With r²SCAN+U, we obtain for ZnNi3O2(SeO3)2 in R-3m a density of 5.20 g/cm³ and an energy above competing phases of 97 meV/atom.